Simulation summary

Within hybrid DFT (HSE06), Fe3VSb2(PO4)6 in P1 is found to have a max. abs. magnetic moment per Fe atom (within atomic spheres) of 4.13 μ_B, a max. abs. magnetic moment per V atom (within atomic spheres) of 1.55 μ_B and a max. abs. magnetic moment per O atom (within atomic spheres) of 0.11 μ_B. MgFeSiO4 in Pnma was studied in hybrid DFT (HSE06), where its max. abs. magnetic moment per Fe atom (within atomic spheres) equals 3.47 μ_B. Within hybrid DFT (HSE06), Bi2CoPtO8 in Cmmm is found to have a max. abs. magnetic moment per Co atom (within atomic spheres) of 2.54 μ_B. cobalt sulfate in I-4 was studied in hybrid DFT (HSE06), where its max. abs. magnetic moment per Co atom (within atomic spheres) equals 2.56 μ_B. When CoSO4 (β, Pnma) is measured, the ordered moment is 3.2 μB (powder, for Co, non-collinear antiferromagnetic state, low temperature, neutron diffraction). Within hybrid DFT (HSE06), Cs2NaNiBr6 in P-3m1 is found to have a max. abs. magnetic moment per Ni atom (within atomic spheres) of 1.45 μ_B. SrBi3Fe3TiO12 in R3 was studied in hybrid DFT (HSE06), where its max. abs. magnetic moment per Fe atom (within atomic spheres) equals 4.00 μ_B and its max. abs. magnetic moment per O atom (within atomic spheres) equals 0.12 μ_B. Within hybrid DFT (HSE06), Ba2VCl6 in P21/c is found to have a max. abs. magnetic moment per V atom (within atomic spheres) of 2.48 μ_B. Sr2BiFeO6 in I4/m was studied in hybrid DFT (HSE06), where its max. abs. magnetic moment per Fe atom (within atomic spheres) equals 4.00 μ_B. FeAl2(PO4)3 in P1 was studied in hybrid DFT (HSE06), where its max. abs. magnetic moment per Fe atom (within atomic spheres) equals 3.90 μ_B and its max. abs. magnetic moment per O atom (within atomic spheres) equals 0.11 μ_B. PbMnCr2O8 in C2/m was studied in hybrid DFT (HSE06), where its max. abs. magnetic moment per Mn atom (within atomic spheres) equals 4.08 μ_B. Within hybrid DFT (HSE06), CaAg4F7 in P-1 is found to have a max. abs. magnetic moment per Ag atom (within atomic spheres) of 0.31 μ_B and a max. abs. magnetic moment per F atom (within atomic spheres) of 0.11 μ_B. Within hybrid DFT (HSE06), Mg2FeSbO6 in P21/m is found to have a max. abs. magnetic moment per Fe atom (within atomic spheres) of 4.05 μ_B. Within hybrid DFT (HSE06), Cs4(O2)6Br in Im-3 is found to have a max. abs. magnetic moment per O atom (within atomic spheres) of 0.16 μ_B. KCuScF6 in C2 was studied in hybrid DFT (HSE06), where its max. abs. magnetic moment per Cu atom (within atomic spheres) equals 0.83 μ_B. Within hybrid DFT (HSE06), C12H15CuN3O5 in P-1 is found to have a max. abs. magnetic moment per Cu atom (within atomic spheres) of 0.75 μ_B. Within hybrid DFT (HSE06), Sr3Fe2TeO9 in P-3m1 is found to have a max. abs. magnetic moment per Fe atom (within atomic spheres) of 3.88 μ_B.